DFT results

HSE06 on r2SCAN+rVV10 geometries gives (Ca, Zr) co-doped layered hexagonal GaN with 8.33% Ca and 8.33% Zr on the cation sites, layers held flat (epitaxial constraint: wurtzite-phase (0001), biaxial strain +2%, single quasirandom configuration, Ga40Ca4Zr4N48) (remark: not checked against measurements) a highest filled level relative to the wurtzite film's (aligned at the anions) of 0.47 eV and a lowest empty level relative to the wurtzite film's (aligned at the anions) of 0.24 eV.

HSE06 on r2SCAN+rVV10 geometries predicts that layered hexagonal (held flat) AlN with Zn on 8.33% of the cation sites and Ti on 8.33% of the cation sites (clamped to the wurtzite phase's (0001) plane at +2% biaxial strain, one quasi-random Al40Zn4Ti4N48 cell) (remark: not checked against measurements) has a highest filled level relative to the wurtzite film's (aligned at the anions) of 0.72 eV and a lowest empty level relative to the wurtzite film's (aligned at the anions) of 0.17 eV.

HSE06 on r2SCAN+rVV10 geometries gives (Ca, Ti) co-doped layered hexagonal AlN with 8.33% Ca and 8.33% Ti on the cation sites, layers held flat (epitaxial constraint: wurtzite-phase (0001), biaxial strain -1%, single quasirandom configuration, Al40Ca4Ti4N48) (remark: not checked against measurements) a highest filled level relative to the wurtzite film's (aligned at the anions) of 0.88 eV and a lowest empty level relative to the wurtzite film's (aligned at the anions) of 0.11 eV.

HSE06 on r2SCAN+rVV10 geometries gives (Mg, Hf) co-doped layered hexagonal AlN with 8.33% Mg and 8.33% Hf on the cation sites, layers held flat (epitaxial constraint: wurtzite-phase (0001), biaxial strain -1%, single quasirandom configuration, Al40Mg4Hf4N48) (remark: not checked against measurements) a highest filled level relative to the wurtzite film's (aligned at the anions) of 1.26 eV and a lowest empty level relative to the wurtzite film's (aligned at the anions) of 0.37 eV.